Computed values

| Compound | Symmetry | Method | ΔE$_{f}$ [eV atom⁻¹] |
|---|---|---|---|
| Ti2VIr2CuAl2 | P-4m2 | r2SCAN | -0.82 |
| KAg2SbBr6 | R3 | r2SCAN+rVV10 | -0.81 |
| Ni2BeSi2 | P-3m1 | r2SCAN | -0.47 |
| ordered KSe$_{0.5}$S$_{2.5}$ | P1 | r2SCAN+rVV10 | -0.53 |
| Hf$_{4}$NSe$_{5}$ | C2/m | r2SCAN | -1.48 |
| GdOs2Si2 | I4/mmm | r2SCAN | -0.76 |
| MnPd$_{5}$Al | P4/mmm | r2SCAN | -0.48 |
| ScHf$_{2}$Zn | I4/mmm | r2SCAN | -0.14 |
| PdIrVS4 | Imma | r2SCAN | -0.67 |
| CsKHgBr$_{4}$ | P2$_{1}$/m | r2SCAN+rVV10 | -1.40 |
| NaBa$_{2}$CuH$_{6}$ | Fm-3m | r2SCAN | -0.42 |
| La$_{4}$RuAu$_{3}$ | P4/mmm | r2SCAN | -0.66 |